TASK gives trigonal Cd6S3Se2Te (space group #156) (+0.75% equibiaxial strain in (0001)) a calculated lowest direct band-gap energy E_dir of 1.213 eV.

HSE06@PBE predicts that Pb2ZrSnO6 (space group P4/mmm) (on the lattice of Ba2ZrSnO6) has a calculated lowest direct band-gap energy E_dir of 3.538 eV.